Computed values

We ran r²SCAN+rVV10 on the reaction O-H* + ZrCl4 → O-ZrCl3* + HCl (first ligand exchange) on Si(100)-(2×1), with one OH and one H on each dimer, and every OH on the same side of the row (1.18 nm² cell) (remark: not checked against measurements) and found that its initial-state adsorption energy ΔE_ads (negative if energetically favourable) is -1.26 eV, its E(separated products) − E(separated reactants) is -0.50 eV, its ΔE_rxn from separated reactants to products still adsorbed on the surface is -0.71 eV and its desorption energy of the gas-phase product is 0.21 eV.
We ran ωB97M-V//r²SCAN+rVV10 on the ligand transfer F* + BBr3 → Br* + BFBr2, which hands Br to a top Si atom (originally bonded to 3 O and 1 F) on α-cristobalite SiO2(101) with an F coverage of 4.9 nm⁻² (1.63 nm^2 surface supercell) (remark: not checked against measurements) and found that its initial-state adsorption energy E_ads (negative values indicate binding) is -0.40 eV, its E_rxn, isolated reactants to isolated products is -0.14 eV, its reaction energy to the adsorbed products, referenced to the separated reactants, excluding desorption is -0.51 eV and its product desorption energy is 0.37 eV.